Computed values

According to r²SCAN, O-deficient site (V_O) with 2 H added, close to the monoclinic HfO2(001)/a-SiO2 interface (depth in a-SiO2 = 6.2 Å, relative to interface 1) (remark: one site in one model; not checked against measurements) has a binding energy (positive if bound) relative to 2 separate atoms of interstitial H 3.2 Å into the amorphous SiO2 (Fermi level at mid-gap of monoclinic HfO2) of -0.71 eV and a binding energy (positive if bound) relative to 2 separate atoms of interstitial H 3.2 Å into the amorphous SiO2 (Fermi level at the CBM of monoclinic HfO2) of 1.05 eV.